A F dopant on an O site next to a La dopant on a Hf site in hafnium silicate (I4_1/amd, No. 141) (charge -1, spin 1/2, about Cs symmetry, nucleus: O with 1 Si at 1.64 Å and 2 Hf at 2.12 to 2.17 Å, 2.88 Å from the atom with the most spin) was studied in DD-PBE0 on HSE06 geometries (remark: this charge is never the stable one), where its isotropic ¹⁷O hyperfine coupling a equals -65.9 MHz, its axial ¹⁷O hyperfine coupling b (A∥ = a + 2b) equals -7.73 MHz, its quadrupole coupling eQVzz/h of ¹⁷O equals -2.71 MHz and its net spin on the atom (in its Voronoi cell) equals 0.068 electrons.
Within PBEsol on HSE06 geometries, a N dopant on an O site next to a Zn dopant on a Sn site in rutile tin dioxide (P4_2/mnm, No. 136) (charge -2, spin 1/2, about C2v symmetry, nucleus: O with 3 Sn at 2.03 to 2.08 Å, 3.23 Å from the atom with the most spin, mean of 2 alike) is found to have an isotropic ¹⁷O hyperfine coupling a of 2.69 MHz, an axial ¹⁷O hyperfine coupling b (A∥ = a + 2b) of 0.27 MHz, a quadrupole coupling eQVzz/h of ¹⁷O of 6.24 MHz and a net spin on the atom (in its Voronoi cell) of -0.003 electrons.
Within r2SCAN on HSE06 geometries, a Ca dopant on an Al site next to a Si dopant on an Al site in alpha-alumina (charge +2, spin 1, about C1 symmetry, nucleus: O with 4 Al at 1.88 to 2.15 Å and 1 O at 2.13 Å, 7.14 Å from the atom with the most spin) (remark: in a test radical the isotropic part was over 25% off the all-electron value) is found to have an isotropic ¹⁷O hyperfine coupling a of -38.6 MHz and an axial ¹⁷O hyperfine coupling b (A∥ = a + 2b) of -36.7 MHz.
Within HSE06, Al on Hf's site next to La on Zr's site in HfZrO4 (Pc) (polar orthorhombic phase, Hf and Zr in alternate (001) planes, charge -1, spin 1/2, about C1 symmetry, nucleus: O with 1 Al at 1.87 Å, 1 O at 2.11 Å, 1 Zr at 2.14 Å and 1 La at 2.50 Å, with the most spin) (remark: this charge is never the stable one) is found to have an isotropic ¹⁷O hyperfine coupling a of -59.3 MHz, an axial ¹⁷O hyperfine coupling b (A∥ = a + 2b) of -79.0 MHz, a quadrupole coupling eQVzz/h of ¹⁷O of -7.61 MHz, a field-gradient asymmetry η of 0.59, a net spin on the atom (in its Voronoi cell) of 0.491 electrons and a net s spin on the atom (in its PAW sphere) of 0.011 electrons.
A Co dopant on a Ti site in rutile titanium dioxide (charge +1, spin 1, about C1 symmetry, nucleus: O with 3 Ti at 1.93 to 1.98 Å, 2.81 Å from the atom with the most spin) was studied in PBEsol on HSE06 geometries (remark: this charge is never the stable one), where its isotropic ¹⁷O hyperfine coupling a equals -1.97 MHz, its axial ¹⁷O hyperfine coupling b (A∥ = a + 2b) equals -2.00 MHz, its quadrupole coupling eQVzz/h of ¹⁷O equals 1.27 MHz and its net spin on the atom (in its Voronoi cell) equals 0.025 electrons.
A Mg substitutional next to an O substitutional in cubic diamond (carbon) (charge 0, spin 1, about Cs symmetry, nucleus: O with 2 C at 1.42 Å and 1 Mg at 1.73 Å, part of the defect, 2.08 Å from the atom with the most spin) was studied in r2SCAN on HSE06 geometries (remark: the ground state is unsure; in a test radical the isotropic part was over 25% off the all-electron value), where its isotropic ¹⁷O hyperfine coupling a equals -90.0 MHz and its axial ¹⁷O hyperfine coupling b (A∥ = a + 2b) equals -7.44 MHz.
An Al dopant on a Zr site next to a Ta dopant on a Zr site in monoclinic zirconia (P2_1/c, No. 14) (charge +1, spin 1/2, about C1 symmetry, nucleus: O with 3 Zr at 2.04 to 2.18 Å, 2.98 Å from the atom with the most spin) was studied in PBEsol on HSE06 geometries (remark: a lower, rearranged state exists), where its isotropic ¹⁷O hyperfine coupling a equals -1.98 MHz, its axial ¹⁷O hyperfine coupling b (A∥ = a + 2b) equals -5.37 MHz, its quadrupole coupling eQVzz/h of ¹⁷O equals -0.91 MHz and its net spin on the atom (in its Voronoi cell) equals 0.033 electrons.
Within PBEsol on HSE06 geometries, a Ta dopant on a Hf site next to a H interstitial defect in monoclinic hafnium oxide (charge -1, spin 1/2, about C1 symmetry, nucleus: O with 2 Hf at 2.02 to 2.12 Å and 1 Ta at 2.07 Å, 2.07 Å from the atom with the most spin) is found to have an isotropic ¹⁷O hyperfine coupling a of 5.38 MHz, an axial ¹⁷O hyperfine coupling b (A∥ = a + 2b) of -2.27 MHz, a quadrupole coupling eQVzz/h of ¹⁷O of -1.19 MHz and a net spin on the atom (in its Voronoi cell) of 0.038 electrons.